Calculated properties

HF-aided aqueous reaction of water with the SiO2 model cluster Si(OSiH3)3-OH that breaks the Si–O bond, associative pathway, 3 additional explicit waters, etchant concentration 1 mol/L
functional: ωB97M-V/SMD//B3LYP-D4
remark: this method missed its lab check
Gibbs free energy of the reactant complex relative to the separated reactants at 25 °C: 23.5 kJ mol⁻¹
ΔG_TS1 vs. isolated reactants (Si–O bond making plus 3 H transfers, T = 25 °C): 84.0 kJ mol⁻¹
ΔGIM relative to the sum of the isolated reactants (adduct intermediate, T = 25 °C): 61.3 kJ mol⁻¹
free energy of the second transition state (Si–O bond breaking) relative to the isolated reactants at 25 °C: 64.4 kJ mol⁻¹
ΔG of the product complex vs. separated reactants (25 °C): 28.4 kJ mol⁻¹

Si–O bond cleavage by H3PO4 in the low-k organosilicate cluster model Si(CH3)(OH)2-OSiH3 in aqueous solution, no additional explicit waters, 1 M etchant, direct pathway without adduct formation
functional: ωB97M-V/SMD//B3LYP-D4
remark: this method missed its lab check
Gibbs free energy of the reactant complex relative to the separated reactants at 25 °C: 9.6 kJ mol⁻¹
TS Gibbs energy relative to the separated reactants at 25 °C (Si-O formation, Si-O rupture, H transfer): 99.0 kJ mol⁻¹
ΔG of the product complex vs. separated reactants (25 °C): 18.5 kJ mol⁻¹

Si-Si scission by HF2⁻(aq) (Si model cluster: Si(SiH3)F2-SiH3), no extra explicit H2O, [etchant] = 1 M, associative mechanism
functional: LC-ωPBE-D3(BJ)/SMD//B3LYP-D4
remark: this method missed its lab check; with so few waters the separated reactants lie too high, so the etchant seems too reactive
Gibbs free energy of the reactant complex relative to the separated reactants at 25 °C: 26.4 kJ mol⁻¹
ΔGIM relative to the sum of the isolated reactants (adduct intermediate, T = 25 °C): -7.5 kJ mol⁻¹
free-energy change at 25 °C on going from the separated reactants to the second transition state (in which Si–Si breaks and H is transferred): 66.2 kJ mol⁻¹
ΔG of the product complex vs. separated reactants (25 °C): -139.5 kJ mol⁻¹

SiGe oxide etching by acid hydrolysis with H3O⁺(aq) (cluster Ge(OH)3-OSiH3, Ge-O bond broken), associative pathway, 6 additional explicit waters, etchant concentration 1 mol/L
functional: r²SCAN-D4/SMD//B3LYP-D4
remark: this method missed its lab check; probably too high, as the hydronium must stay beside the bond
Gibbs free energy of the reactant complex relative to the separated reactants at 25 °C: 12.0 kJ mol⁻¹
Gibbs free energy of the first transition state (Ge-O bond formation) relative to the separated reactants at 25 °C: 32.1 kJ mol⁻¹
Gibbs free energy of the first intermediate (adduct) relative to the separated reactants at 25 °C: 28.7 kJ mol⁻¹
G(INT2, adduct) − G(separated reactants) at 25 °C: 35.3 kJ mol⁻¹
relative Gibbs energy of transition state 3 (Ge-O cleavage and 2 H transfers, separated reactants = 0, 25 °C): 36.7 kJ mol⁻¹
ΔG of the product complex vs. separated reactants (25 °C): 18.2 kJ mol⁻¹

Si-Si scission by HF2⁻(aq) (Si model cluster: Si(OH)3-SiF3), associative pathway, 3 additional explicit waters, etchant concentration 1 mol/L
functional: PBE0-D3(BJ)/SMD//B3LYP-D4
remark: this method missed its lab check
Gibbs free energy of the reactant complex relative to the separated reactants at 25 °C: -0.1 kJ mol⁻¹
Gibbs free energy of the first transition state (Si-F bond formation) relative to the separated reactants at 25 °C: 31.8 kJ mol⁻¹
Gibbs free energy of the first intermediate (adduct) relative to the separated reactants at 25 °C: 0.5 kJ mol⁻¹
relative Gibbs energy of TS2 (Si-Si cleavage, 25 °C, separated reactants = 0): 20.9 kJ mol⁻¹
ΔG of the second intermediate vs. separated reactants (bond broken, new group bound to the center, 25 °C): -7.2 kJ mol⁻¹
ΔG‡(TS3) relative to separated reactants (Si–O formation + 2 H transfers, 25 °C): -6.4 kJ mol⁻¹

aqueous cleavage of the Si-Si bond of SiF3-SiH2CH3 (a cluster model of carbon-doped silicon) by HF, associative pathway, 3 additional explicit waters, etchant concentration 1 mol/L
functional: DLPNO-CCSD(T)/CBS//B3LYP-D4 plus ωB97M-V/SMD solvation
remark: this method missed its lab check
Gibbs free energy of the reactant complex relative to the separated reactants at 25 °C: 29.2 kJ mol⁻¹
Gibbs free energy of the first transition state (Si-F bond formation and H transfer) relative to the separated reactants at 25 °C: 34.0 kJ mol⁻¹
ΔGIM relative to the sum of the isolated reactants (adduct intermediate, T = 25 °C): 22.6 kJ mol⁻¹
ΔG‡ of TS2 for Si–Si scission with 2 H transfers at 25 °C, measured from the separated reactants: 140.1 kJ mol⁻¹
ΔG of the product complex vs. separated reactants (25 °C): -102.1 kJ mol⁻¹

the aqueous oxidation of the Si-Si bond of Si(OH)F-Si on an edge of a ten-atom cage cut from silicon and capped with H, as on a (100) face (a cluster model of silicon) by H2SO5, 3 further explicit waters, etchant at 1 mol/L, its parts already together, multistep oxidation
functional: ωB97M-V/C-PCM//B3LYP-D4
remark: this method missed its lab check
Gibbs free energy of the reactant complex relative to the separated reactants at 25 °C: 21.1 kJ mol⁻¹
Gibbs free energy of the first transition state (Si-O bond formation and H transfer) relative to the separated reactants at 25 °C: 71.0 kJ mol⁻¹
ΔGIM relative to the sum of the isolated reactants (adduct intermediate, T = 25 °C): 77.8 kJ mol⁻¹
G_rel of TS2 (Si–O formation + Si–Si scission + O–O scission + H transfer, 25 °C, zero at isolated reactants): 91.5 kJ mol⁻¹
ΔG of the product complex vs. separated reactants (25 °C): -509.7 kJ mol⁻¹

the aqueous cleavage of the Si-O bond of Si(OSiH3)(OH)2-OSiH3 (a cluster model of SiO2) by acid hydrolysis with H3O⁺, 1 further explicit water, etchant at 1 mol/L, associative path
functional: DLPNO-CCSD(T)/CBS//B3LYP-D4 plus ωB97M-V/SMD solvation
remark: this method missed its lab check; with so few waters the separated reactants lie too high, so the etchant seems too reactive
Gibbs free energy of the reactant complex relative to the separated reactants at 25 °C: 25.0 kJ mol⁻¹
ΔGIM relative to the sum of the isolated reactants (adduct intermediate, T = 25 °C): 77.5 kJ mol⁻¹
G_rel of transition state 2 (H transfer and Si–O bond rupture, 25 °C, zero at the isolated reactants): 83.4 kJ mol⁻¹
ΔG of the product complex vs. separated reactants (25 °C): 51.2 kJ mol⁻¹

Ge(SiH3)2(OH)-SiH3 + NH4⁺/F⁻ (aqueous Ge–Si cleavage, SiGe cluster model), extra explicit H2O: 3, etchant: 1 mol/L, preassociated, pathway: direct, no adduct
functional: r²SCAN-D4/SMD//B3LYP-D4
remark: this method missed its lab check
Gibbs free energy of the reactant complex relative to the separated reactants at 25 °C: 20.9 kJ mol⁻¹
free energy at 25 °C of the bond-cleaved intermediate with a new group on the centre, relative to the isolated reactants: 132.5 kJ mol⁻¹
G(TS2) − G(separated reactants) for H transfer at 25 °C: 124.9 kJ mol⁻¹
ΔG of the product complex vs. separated reactants (25 °C): 28.1 kJ mol⁻¹

aqueous-phase scission of the silicon–tin bond in SiH2(OH)-SnH3 (a molecular model for SiGeSn) by the HF2⁻ ion, associative pathway, 3 additional explicit waters, etchant concentration 1 mol/L
functional: DLPNO-CCSD(T)/CBS//B3LYP-D4 plus ωB97M-V/SMD solvation
remark: this method missed its lab check
Gibbs free energy of the reactant complex relative to the separated reactants at 25 °C: 24.1 kJ mol⁻¹
Gibbs free energy of the first intermediate (adduct) relative to the separated reactants at 25 °C: 34.8 kJ mol⁻¹
ΔG of the second intermediate vs. separated reactants (bond broken, new group bound to the center, 25 °C): -6.5 kJ mol⁻¹
ΔG‡ of TS3 for Si–F formation with H transfer at 25 °C, measured from the separated reactants: 18.9 kJ mol⁻¹
Gibbs free energy of intermediate 3 (bond cleaved, new group on the central atom) relative to the separated reactants at 25 °C: -0.8 kJ mol⁻¹
free energy of intermediate INT4 relative to the separated reactants, cleaved bond and new group on the reacting centre, 25 °C: -18.8 kJ mol⁻¹

the aqueous cleavage of the Ti-N bond of Ti(OH)3-NHTi(OH)3 (a cluster model of the oxidised surface of a nitride of Ti) by H3PO4, 3 further explicit waters, etchant at 1 mol/L, a path on which the metal first binds the new group
functional: LC-ωPBE-D3(BJ)/SMD//B3LYP-D4
remark: this method missed its lab check; includes the metal's uptake of water; the metal may hold too few waters; forms with a further bridge, which can be much lower, were left out
Gibbs free energy of the reactant complex relative to the separated reactants at 25 °C: -54.2 kJ mol⁻¹
Gibbs free energy of the first transition state (Ti-O bond formation) relative to the separated reactants at 25 °C: -36.0 kJ mol⁻¹
Gibbs energy with respect to the infinitely separated reactants of the intermediate with the bond intact and a new group other than water coordinated to the metal at 25 °C: -78.9 kJ mol⁻¹
ΔG of the product complex vs. separated reactants (25 °C): -121.8 kJ mol⁻¹

aqueous ClO⁻ oxidation of the corner SiF-Si bond on an H-terminated Si10 cage representing Si(111), microsolvated by 3 additional H2O, c(etchant) = 1 mol/L, oxidation in multiple steps
functional: ωB97M-V/SMD//B3LYP-D4
remark: this method missed its lab check
Gibbs free energy of the reactant complex relative to the separated reactants at 25 °C: 33.4 kJ mol⁻¹
ΔGIM relative to the sum of the isolated reactants (adduct intermediate, T = 25 °C): 23.6 kJ mol⁻¹
Gibbs energy of the second transition state relative to the separated reactants (Si-O forms, Si-Si breaks and O-Cl breaks, 25 °C): 29.6 kJ/mol
ΔG of the product complex vs. separated reactants (25 °C): -448.2 kJ mol⁻¹

Si–O bond cleavage in Si(OH)F2-OSiH3 (a cluster model of SiO2) by H3PO4 together with H3O⁺ in aqueous solution, 3 additional explicit water molecules, 1 M preassociated etchant, associative pathway
functional: ωB97M-V/SMD//B3LYP-D4
remark: this method missed its lab check
Gibbs free energy of the reactant complex relative to the separated reactants at 25 °C: 28.7 kJ mol⁻¹
Gibbs free energy of the first transition state (Si-O bond formation) relative to the separated reactants at 25 °C: 42.2 kJ mol⁻¹
Gibbs free energy of the first intermediate (adduct) relative to the separated reactants at 25 °C: 34.5 kJ mol⁻¹
G(TS2) − G(separated reactants) for H transfer at 25 °C: 61.6 kJ mol⁻¹
G(INT2, adduct) − G(separated reactants) at 25 °C: 60.6 kJ mol⁻¹
ΔG‡ for Si-O bond cleavage via TS3 measured from the separated reactants at 25 °C: 64.0 kJ mol⁻¹

breaking of the Si-O bond by H2O attack on Si(CH3)(OH)2-OH (a molecular model of low-k organosilicate) in aqueous media, model with 3 extra explicit waters, reacting associatively in pure water
functional: DLPNO-CCSD(T)/CBS//B3LYP-D4 plus ωB97M-V/SMD solvation
remark: this method missed its lab check
Gibbs free energy of the reactant complex relative to the separated reactants at 25 °C: 13.3 kJ mol⁻¹
ΔGIM relative to the sum of the isolated reactants (adduct intermediate, T = 25 °C): 122.4 kJ mol⁻¹
ΔG of the product complex vs. separated reactants (25 °C): 13.3 kJ mol⁻¹

aqueous cleavage of the Si-O bond of Si(OH)2-O in the ring Si(OH)2O(SiH2O)3 (a cluster model of SiO2) by OH⁻ with N(CH3)4⁺, 3 additional explicit water molecules, 1 M preassociated etchant, associative pathway
functional: ωB97M-V/C-PCM//B3LYP-D4
remark: this method missed its lab check
Gibbs free energy of the reactant complex relative to the separated reactants at 25 °C: -23.9 kJ mol⁻¹
Gibbs free energy of the first transition state (Si-O bond formation and H transfer) relative to the separated reactants at 25 °C: 25.0 kJ mol⁻¹
ΔGIM relative to the sum of the isolated reactants (adduct intermediate, T = 25 °C): -8.1 kJ mol⁻¹
free energy of the second transition state (Si–O bond breaking) relative to the isolated reactants at 25 °C: 15.5 kJ mol⁻¹
ΔG of the product complex vs. separated reactants (25 °C): -33.3 kJ mol⁻¹

the aqueous cleavage of the Si-O bond of Si(OH)2F-OSi(OH)3 (a cluster model of SiO2) by H3PO4 with H3O⁺, 3 further explicit waters, etchant at 1 mol/L, its parts already together, associative path
functional: ωB97M-V/SMD//B3LYP-D4
remark: this method missed its lab check
Gibbs free energy of the reactant complex relative to the separated reactants at 25 °C: 12.3 kJ mol⁻¹
Gibbs free energy of the first transition state (Si-O bond formation) relative to the separated reactants at 25 °C: 52.4 kJ mol⁻¹
Gibbs free energy of the first intermediate (adduct) relative to the separated reactants at 25 °C: 39.6 kJ mol⁻¹
G(TS2) − G(separated reactants) for H transfer at 25 °C: 63.5 kJ mol⁻¹
G(INT2, adduct) − G(separated reactants) at 25 °C: 55.3 kJ mol⁻¹
ΔG‡ for Si-O bond cleavage via TS3 measured from the separated reactants at 25 °C: 55.3 kJ mol⁻¹

the aqueous cleavage of the Si-O bond of SiF3-OGa(OH)2(H2O) (a cluster model of a silicate of Ga) by water, 3 further explicit waters, in pure water, associative path
functional: ωB97M-V/SMD//B3LYP-D4
remark: this method missed its lab check; includes the metal's uptake of water; the metal may hold too few waters; forms with a further bridge, which can be much lower, were left out
Gibbs free energy of the reactant complex relative to the separated reactants at 25 °C: -15.0 kJ mol⁻¹
Gibbs free energy of the first transition state (Si-O bond formation and H transfer) relative to the separated reactants at 25 °C: 13.1 kJ mol⁻¹
Gibbs free energy of the first intermediate (adduct) relative to the separated reactants at 25 °C: -8.7 kJ mol⁻¹
G(TS2) − G(separated reactants) for H transfer at 25 °C: 11.6 kJ mol⁻¹
G(INT2, adduct) − G(separated reactants) at 25 °C: -7.6 kJ mol⁻¹
ΔG‡ for Si-O bond cleavage via TS3 measured from the separated reactants at 25 °C: 23.0 kJ mol⁻¹

the aqueous cleavage of the Si-O bond of Si(CF3)(OH)2-OSiH3 (a cluster model of a low-k film or a silane's monolayer) by H3PO4, 3 further explicit waters, etchant at 1 mol/L, associative path
functional: LC-ωPBE-D3(BJ)/SMD//B3LYP-D4
remark: this method missed its lab check
Gibbs free energy of the reactant complex relative to the separated reactants at 25 °C: 19.8 kJ mol⁻¹
Gibbs free energy of the first transition state (Si-O bond formation) relative to the separated reactants at 25 °C: 33.8 kJ mol⁻¹
Gibbs free energy of the first intermediate (adduct) relative to the separated reactants at 25 °C: 25.7 kJ mol⁻¹
G(INT2, adduct) − G(separated reactants) at 25 °C: 37.5 kJ mol⁻¹
ΔG‡ for Si-O bond cleavage via TS3 measured from the separated reactants at 25 °C: 51.4 kJ mol⁻¹
ΔG of the product complex vs. separated reactants (25 °C): 28.1 kJ mol⁻¹

cleavage of the Si–O bond by HF in water for the Si(OH)2F-OSiH3 cluster model of SiO2, associative pathway, 2 additional explicit waters, etchant concentration 1 mol/L
functional: ωB97M-V/C-PCM//B3LYP-D4
remark: this method missed its lab check
Gibbs free energy of the reactant complex relative to the separated reactants at 25 °C: 23.7 kJ mol⁻¹
ΔG_TS1 vs. isolated reactants (Si–F bond making plus 2 H transfers, T = 25 °C): 56.6 kJ mol⁻¹
Gibbs free energy of the first intermediate (adduct) relative to the separated reactants at 25 °C: 41.9 kJ mol⁻¹
G(TS2) − G(separated reactants) for H transfer at 25 °C: 42.4 kJ mol⁻¹
G(INT2, adduct) − G(separated reactants) at 25 °C: 38.5 kJ mol⁻¹
ΔG‡ for Si-O bond cleavage via TS3 measured from the separated reactants at 25 °C: 39.5 kJ mol⁻¹

Si–N bond scission by NH4⁺/HF2⁻ in water for the Si(NHSiH3)(NH2)2-NH2 cluster model of silicon nitride, 3 additional explicit water molecules, 1 M preassociated etchant, associative pathway
functional: ωB97M-V/C-PCM//B3LYP-D4
remark: this method missed its lab check
Gibbs free energy of the reactant complex relative to the separated reactants at 25 °C: 20.2 kJ mol⁻¹
Gibbs free energy of the first transition state (Si-F bond formation) relative to the separated reactants at 25 °C: 39.0 kJ mol⁻¹
ΔGIM relative to the sum of the isolated reactants (adduct intermediate, T = 25 °C): -21.9 kJ mol⁻¹
free energy of the second transition state (Si–N bond breaking) relative to the isolated reactants at 25 °C: -2.3 kJ mol⁻¹
ΔG of the product complex vs. separated reactants (25 °C): -48.4 kJ mol⁻¹

oxidation of the Ge–Si bond in SiGe (modeled by the cluster GeH(SiH3)(OH)-SiH3) by H2O2 combined with NH3 in aqueous solution, 3 extra explicit H2O, preassociated etchant at 1 mol/L, multistep oxidation
functional: ωB97M-V/SMD//B3LYP-D4
remark: this method missed its lab check
Gibbs free energy of the reactant complex relative to the separated reactants at 25 °C: 22.4 kJ mol⁻¹
Gibbs free energy of the first transition state (Si-O bond formation and H transfer) relative to the separated reactants at 25 °C: 54.3 kJ mol⁻¹
ΔG(INT) vs. separated reactants (bond intact, 25 °C): 40.9 kJ mol⁻¹
Gibbs energy of the second transition state relative to the separated reactants (Ge-O forms, Ge-Si breaks, O-O breaks and 2 H transfers, 25 °C): 65.8 kJ/mol
ΔG of the product complex vs. separated reactants (25 °C): -418.9 kJ mol⁻¹

the aqueous cleavage of the Si-N bond of SiF3-NHBH2 (a cluster model of SiBN) by F⁻, 3 further explicit waters, etchant at 1 mol/L, associative path
functional: PBE0-D3(BJ)/SMD//B3LYP-D4
remark: this method missed its lab check
Gibbs free energy of the reactant complex relative to the separated reactants at 25 °C: 21.7 kJ mol⁻¹
Gibbs free energy of the first intermediate (adduct) relative to the separated reactants at 25 °C: -22.7 kJ mol⁻¹
ΔG of TS2 vs. separated reactants (Si–O formation, 25 °C): -1.3 kJ mol⁻¹
G(INT2, adduct) − G(separated reactants) at 25 °C: -6.6 kJ mol⁻¹
relative Gibbs energy of transition state 3 (Si-N cleavage and 3 H transfers, separated reactants = 0, 25 °C): 47.7 kJ mol⁻¹
ΔG of the product complex vs. separated reactants (25 °C): -67.2 kJ mol⁻¹

the aqueous cleavage of the Si-N bond of Si(OH)3-NH2 (a cluster model of silicon nitride) by HF, no further explicit waters, etchant at 1 mol/L, associative path
functional: DLPNO-CCSD(T)/CBS//B3LYP-D4 plus ωB97M-V/SMD solvation
remark: this method missed its lab check
Gibbs free energy of the reactant complex relative to the separated reactants at 25 °C: 5.4 kJ mol⁻¹
Gibbs free energy of the first transition state (Si-F bond formation) relative to the separated reactants at 25 °C: 25.6 kJ mol⁻¹
ΔGIM relative to the sum of the isolated reactants (adduct intermediate, T = 25 °C): -72.5 kJ mol⁻¹
free energy of the second transition state (Si–N bond breaking) relative to the isolated reactants at 25 °C: -53.1 kJ mol⁻¹
ΔG of the product complex vs. separated reactants (25 °C): -65.0 kJ mol⁻¹

Si-C bond rupture in the Si(OH)3-CF3 model cluster by OH⁻(aq), representing a pristine or plasma-processed low-k film, associative pathway, 3 additional explicit waters, etchant concentration 1 mol/L
functional: ωB97M-V/C-PCM//B3LYP-D4
remark: this method missed its lab check
Gibbs free energy of the reactant complex relative to the separated reactants at 25 °C: -40.7 kJ mol⁻¹
Gibbs free energy of the first transition state (Si-O bond formation and H transfer) relative to the separated reactants at 25 °C: 7.7 kJ mol⁻¹
ΔGIM relative to the sum of the isolated reactants (adduct intermediate, T = 25 °C): -41.8 kJ mol⁻¹
ΔG(isolated reactants → transition state 2) for Si–C cleavage accompanied by H transfer at 25 °C: -9.4 kJ mol⁻¹
ΔG of the product complex vs. separated reactants (25 °C): -125.1 kJ mol⁻¹